PBEsol predicts that the band of the antisymmetric O-C stretch of CH bonded to two O (mixed with the bend of CH bonded to two O; one mode per cell) at the reacting site after the step O-Ru(C5H5)* + HCOOH → O-Ru(O2CH)* + CpH (earlier: RuCp2 binds at O-H and loses Cp as CpH) on (101) surface of α-cristobalite SiO₂ with 4.9 Q³ silanols/nm² (computational cell 1.6 nm² in area) (remark: not checked against measurements; the product may have lower forms) has an IIR per cell (E ⊥ surface) of 0.2 km/mol. binary-encounter-Bethe (BEB) theory on G0W0 levels//ωB97X-D3(BJ) gives gaseous AlMe3(PMe3) (name: trimethyl(trimethylphosphine)aluminium) (remark: not checked against measurements) an incident electron energy at maximum ionization cross section of 66 eV. LDA gives monoclinic (P21/c) ZrO2 with Ge on 6.25% of the cation sites and Ti on 6.25% of the cation sites (stress-free, one quasi-random Zr28Ge2Ti2O64 cell) (remark: not checked against measurements; the polar phase is strongly distorted) an energy difference from the polar Pca2_1 phase, E − E(Pca2_1) of -32.3 meV per formula unit. harmonic transition-state theory on RPBE//rev-vdW-DF2 predicts that O₃* dissociation to O₂* + O* on O/Rh(111) with an initial coverage of 9.9 O atoms/nm² (slab area 1.01 × 10⁻¹⁴ cm² per cell) (remark: the layer rearranges into a higher form than its reference, and a lower one may exist; the saddle has no imaginary mode on a rigid slab; the search may have missed a lower arrangement of the layer) has a base-10 logarithm of the per-site reverse rate constant in s⁻¹ at 300 °C and unit coverages of 1.5. RPBE on rescaled rev-vdW-DF2 geometries gives P migration toward the Al/Sc-terminated (111) face of Al₃Sc from just beneath it (from the preferred subsurface site in the top 2.15 Å to the preferred adsorption site, at 1.1 P atoms per nm²) (remark: not checked against measurements; a host atom moved far off its site; metastable, as a structure with a displaced host atom lies over 1 eV lower; the saddle leads to a state with a displaced host atom) an overall energy barrier without zero-point correction of 0.12 eV. r2SCAN predicts that B on Si's site next to Ti on Hf's site in HfSiO4 [I41/amd] (charge -1) (remark: such values missed their lab check) has an initial-state Si 2p BE shift vs. pristine bulk (one atom, 4.7 Å from defect center) of -0.61 eV. r2SCAN on HSE06 geometries predicts that an interstitial H atom next to Hf-site Y in HfO₂ (hafnium oxide) [Pca2₁] (charge -1, spin 1/2, about C1 symmetry, nucleus: O with 2 Hf at 2.01 to 2.04 Å and 1 Y at 2.29 Å, 2.37 Å from the atom with the most spin) (remark: this charge is never the stable one; the electron may be partly the host's own; in a test radical the isotropic part was over 25% off the all-electron value) has a ¹⁷O hyperfine coupling (Axx + Ayy + Azz)/3 of -17.0 MHz and a ¹⁷O dipolar hyperfine coupling T (A∥ = a_iso + 2T) of -6.68 MHz. r2SCAN+rVV10 predicts that the reaction H2O(g) + C2H5* → OH* + C2H6(g) (exchange with a surface group; the molecule's H atom bonds to the surface group's C atom, and the rest of the molecule stays on the surface) at a surface Al atom on otherwise unpassivated AlN(101̄0) surface (neighbouring N site occupied by H, cell area 1.23 nm²) has a zero-point energy correction to the reaction energy from the separated reactants to the separated products of 0.08 eV. r2SCAN predicts that an ordered alloy with Nb on 1 of 16 Ru sites in Ru (ruthenium) [P6₃/mmc] (P6̄m2 Ru₁₅Nb cell, zero net charge, [0001] tensile loading, transverse and shear stresses relaxed) has a volume change at 11.1% tensile strain of 6.6 %, a volume change at 12.5% tensile strain of 7.3 % and a volume change at 15% tensile strain of 8.6 %. r2SCAN gives an O atom (bonded to 3 Ga; 3.21 Å from the defect) at an O vacancy with one H 3.0 Å away (charge -1; as H on metal; the missing O was bonded to 3 Ga; the metals nearest to the vacant site are Ga at 1.0 Å, Ga at 1.8 Å, Ga at 2.5 Å, Ga at 3.0 Å and Ga at 3.2 Å) in Ga₂O₃ in the amorphous state (remark: such values missed their lab check; a learned potential made the glass; metals trap two of the electrons; includes a lasting rearrangement of the glass) an electric quadrupole coupling constant C_Q of the O-17 nucleus of 6.89 MHz and a ηQ of 0.28. r2SCAN+rVV10 predicts that a single palladium adatom on one pseudomorphic layer of Pd on Cu(100) (remark: not checked against measurements; a lower route may have been missed; it may sink or react before it hops; the adatom is partly embedded, or the surface buckles under it; the added element's arrangement is assumed) has an adatom migration barrier for hopping in the most favourable direction of 0.549 eV. r2SCAN predicts that a Ga atom (bonded to 5 O; 3.65 Å from the defect) at an O vacancy with one H 2.2 Å away (charge -1; as H on metal; the missing O was bonded to 1 Ga and 3 Zn; the metals nearest to the vacant site are Ga at 1.5 Å, Zn at 1.7 Å, Zn at 1.8 Å, Zn at 2.0 Å and Ga at 3.3 Å) in amorphous Ga-Zn oxide (Ga:Zn = 1:1) (remark: such values missed their lab check; a learned potential made the glass; metals trap two of the electrons) has a ⁷¹Ga quadrupole coupling C_Q (eQV_zz/h) of -25.5 MHz and a ηQ of 0.71. r2SCAN predicts that a Ga atom (bonded to 4 O; 3.31 Å from the defect) at interstitial H (charge +1; as a hydroxyl; nearest metals In at 2.7 Å, Zn at 2.7 Å, Zn at 2.8 Å, In at 2.8 Å and In at 2.9 Å) in In-Ga-Zn oxide (amorphous, 4:1:1 metal atomic ratio) (remark: such values missed their lab check; a learned potential made the glass) has a ⁷¹Ga quadrupole coupling C_Q (eQV_zz/h) of 10.8 MHz and a ηQ of 0.42. harmonic transition-state theory on RPBE//rev-vdW-DF2 gives the reaction SiHCl3* → SiCl3* + H* on Si-terminated Mo3Si(110) precovered with 8.9 C per nm² (1.35 nm² cell) (remark: the surface itself rearranges; an adsorbed state may be short-lived; may include a further rebuilding of the surface) a base-10 logarithm of the per-site reverse rate constant in s⁻¹ at 300 °C and unit coverages of -1.7. rev-vdW-DF2//r2SCAN+rVV10 gives the reaction O-AlMe(OiPr)* + H2O → O-Al(OH)(OiPr)* + CH4 (co-reactant's ligand exchange; following O-H* + AlMe2(OiPr) → O-AlMe(OiPr)* + CH4; the grafted Al is bonded to one O and one OH of the surface) on a-Ta₂O₅ with 4.7 OH/nm² (slab model with a 1.27 nm² lateral cell) (remark: not checked against measurements; one patch of a glass that a learned potential made) a pre-reaction adsorption energy, negative when bound of -0.70 eV, an energy of the separated products relative to the separated reactants of -1.27 eV, an energy of reaction from isolated reactants to isolated products, at the best site identified of -1.37 eV, a pre-desorption reaction energy, from separated reactants to adsorbed products of -1.47 eV and a desorption energy of the volatile product of 0.20 eV. DD-RSH-CAM gives an interstitial Pd atom in ceria (CeO₂) [Fm3̄m] (remark: a lower state may be missing; this method missed its lab check on levels) a zero-phonon line energy E_ZPL for capture of a hole by the defect with charge +1 of 2.61 eV, a lattice relaxation energy for hole capture by the +1 charge state of 1.51 eV, an average phonon energy for hole capture in charge state +1 of 46 meV, a lower limit on the Huang–Rhys factor for hole capture by a center of charge +1 of 33.2, a classical nonradiative hole-trapping barrier (defect charge +1 before capture) of 0.20 eV and a luminescence band maximum for radiative capture of a hole by the defect with charge +1 of 1.09 eV. LAK with a full core hole on r2SCAN geometries predicts that an O atom (neighbours Zn at 2.02 Å (which has 5 O), In at 2.17 Å (5 O), In at 2.18 Å (5 O), Zn at 2.29 Å (4 O); 2.66 Å from the defect) at an O vacancy (charge 0; the missing O was bonded to 2 In and 2 Zn; nearest metals In at 1.7 Å, In at 2.0 Å, Zn at 2.1 Å, Zn at 2.5 Å and In at 3.6 Å) in amorphous In-Zn oxide (In:Zn = 1:1) (1 eV broadening, energy scale calibrated to ZnO's measured peak) (remark: such values missed their lab check; a learned potential made the glass) has an oxygen K-edge photoabsorption onset (defined by σ reaching 0.25 Mb) of 531.15 eV, a centroid energy of the O K-edge absorption spectrum between 528 and 548 eV of 538.08 eV, a photon energy of the 1st of 2 absorption maxima at the oxygen K edge of 532.5 eV and an O K-edge photoabsorption peak location (no. 2 of 2) of 537.3 eV. r2SCAN ΔSCF predicts that Y-site Si next to Y-site Al in bixbyite yttrium oxide (charge -1, on the Y site with 6 O at 2.28 Å and the Y site with 6 O at 2.25 to 2.33 Å, atom: O with 1 Al at 1.79 Å and 2 Y at 2.26 to 2.40 Å, 1.8 Å from the defect) (remark: such values missed their lab check) has a binding-energy shift of the O 1s photoemission peak from its position in the defect-free material of -0.87 eV, an initial-state term of ΔEB(O 1s) (defective minus perfect crystal) of -0.95 eV and a final-state relaxation contribution to the O 1s BE shift from the perfect-lattice value of 0.08 eV. rev-vdW-DF2//r2SCAN+rVV10 predicts that the reaction OH* + MeSO3H → O3SMe* + H2O (surface group's replacement) on hydroxylated MgO(111), with 13.1 bridging OH per nm² (0.91 nm² cell) (remark: not checked against measurements; a higher saddle may lie on the way; a lower path may exist; the saddle covers only a later part of the step; the saddle covers only part of the step; the saddle may be that of another motion) has an E_rev‡, largest minimum-to-saddle rise of 0.84 eV. rev-vdW-DF2 predicts that an ordered monolayer of the aminosilane C10H16F9NSi (O-H* + R-SiMe2(NMe2) → O-SiMe2R* + HNMe2, R = 1H,1H,2H,2H-perfluorohexyl) on (0001) face of 4H-SiC fully covered with OH, one on each surface Si atom (1-molecule cell, 2.04 molecules/nm²) (remark: not checked against measurements; on the hexagonally stacked one of this polytype's two terraces) has an average reaction energy per adsorbate (uncoated surface and gas as reference, negative = favourable) of -0.76 eV and a ΔE_rxn per unit area (vs uncoated surface + gas, negative if exothermic) of -1.5 eV/nm². r2SCAN predicts that the antipolar Pbca phase of HfO₂ with La substituted on 12.5% of the cation sites and 3.12% of the O sites vacant for charge compensation (in-plane cell vectors of the polar phase's (111) plane scaled by +2% biaxial strain, own orientation of lowest energy, one special quasi-random Hf₂₈La₄O₆₂ cell) (remark: not checked against measurements) has an energy difference with respect to the film in the monoclinic phase of -10.0 meV per formula unit. LC-ωPBE-D3(BJ)/SMD//B3LYP-D4 predicts that the cleavage of the Si–N bond of the silicon nitride cluster model SiF₃-NHSiH₃ by NH₃ in aqueous solution (with 3 extra explicit water molecules and 1 M etchant, via an associative route) (remark: this method missed its lab check; the change with temperature is unreliable; ωB97M-V's Si-N barriers are far below those from measured etch rates) has a log10(k_Eyring/s⁻¹) per bond at 80 °C with 1 mol/L etchant of 5.0. PBE0-D3(BJ)//ωB97X-D3(BJ) predicts that the gas-phase dissociative ionization e⁻ + MnCp(CO)(PF3) → MnCp(CO) + PF3⁺ + 2 e⁻ (remark: not checked against measurements; a ground state's spin is unsure) has a thermochemical threshold at 0 K of 12.05 eV. TASK predicts that near-interface C_N in the pseudomorphic Al₀.₂₅Ga₀.₇₅N/GaN(0001) heterostructure (Al₀.₂₅Ga₀.₇₅N/GaN interface 1, gallium-polar (0001) orientation of the GaN, 4.2 Å into the GaN) (remark: one site in one model; one charge is only metastable; the same calculation in HSE06 missed its lab check) has an ε(+1/0) − E_VBM, GaN of -0.11 eV.